Simulation summary

RuSnPb2O6 in #123 / GGA-PBEsol / ΔEf -1.2 eV/atom
TiNiSi2 in P4/mmm / GGA-PBE / theoretical Eg 0.0 eV
Sn4Se3Te in Pm / rev-vdW-DF2 / hole effective mass (harmonic mean over directions) 0.289 mₑ
copper in #139 / GGA-PBE (remark: doubtful) / mean magnitude of the group velocity on the Fermi surface 10.76 10⁵ m/s
PtLaSi in #109 / LAK (remark: doubtful: it includes the strain energy of another functional's geometry) / ΔEf -1.2 eV/atom
Sn2MoTaS8 in #25 / PBE+D3(BJ) / theoretical Eg 0.0 eV
ordered Cd0.5Zn0.5V2O4 in #216 / DFT-LDA / ΔEf -2.3 eV/atom
ordered ZrS0.25Se1.75 in #5 / HSE06@PBE / theoretical Eg 2.6 eV
W3MoS2Se6 in P3m1 / PBE+D3(BJ) / ΔEf -0.7 eV/atom
yttrium orthoaluminate in #140 / SevenNet-0 (machine-learned potential) / min. optical phonon freq. at Γ (imag. as negative) -159.1 cm-1
Al9Fe2Ba in #191, -0.5% isotropic strain within the (0001) plane / PET-MAD-S 1.6 (machine-learned potential) / atomic volume 18 Å3/atom
HfSn3Te8 in R-3m / WC / D(E) averaged from about 0.4 eV below to about 0.4 eV above EF 0.610 states/eV per atom
Mg2SnGeO4 in Cm / DFT-LDA / ΔEf -1.9 eV/atom
TiSi2C3 in I-4m2 / GGA-PBE / lattice constant a 3.165 Å / c lattice constant 13.67 Å / calculated density 3.397 g/cm3 / mean nearest-neighbour (NN) spacing 1.927 Å / shortest Ti–X distance (X in the first shell) 2.028 Å / maximum first-shell bond length around titanium 2.028 Å
SnVSe4, two-dimensional crystal / r2SCAN meta-GGA / work function φ 5.7 eV
skutterudite iridium triantimonide, uniaxial [111] strain of -0.8% / GGA-PBEsol / min. optical phonon freq. at Γ (imag. as negative) 80.30 cm-1
boron nitride in #194, NiAs-type input structure / DFT-LDA (remark: doubtful: it includes the strain energy of another functional's geometry) / ΔEf 0.1 eV/atom [experiment: BN (hexagonal, P63/mmc): formation enthalpy -254.4 kJ/mol (298 K)]
ordered Cd0.5Hg0.5Se in #115, -0.5% isotropic strain within the (001) plane / PBEsol0 / theoretical lowest direct bandgap 0.891 eV
Ru3VZr2Si3 in #38, -1% isotropic strain within the (001) plane / GGA-PBE / magnetic moment 0.1 μB per atom
TiPbO2S in #99 / GW (G0W0 from PBE) / theoretical lowest direct bandgap 2.702 eV
ReMo3S8 in #44, under an applied pressure of 2 GPa / PBE+D3(BJ) / atomic volume 17 Å3/atom
HfAl2PbO6 in #44, -1% isotropic strain within the (010) plane / HSE06@PBE / theoretical lowest direct bandgap 4.712 eV
ZnLa2O4 in I4/mmm / GGA-PBEsol / second-order elastic constant C13 109.7 GPa / second-order elastic constant C33 274.6 GPa / second-order elastic constant C44 51.97 GPa / Poisson's ratio (Voigt–Reuss–Hill average) 0.323 / longitudinal sound speed in the polycrystalline material 5.747 km s⁻¹ / transverse elastic wave velocity in the polycrystal 2.936 km s⁻¹
GeSiO4 in Cmmm, -2% uniaxial strain along [100] / HSE06@PBE / theoretical Eg 5.2 eV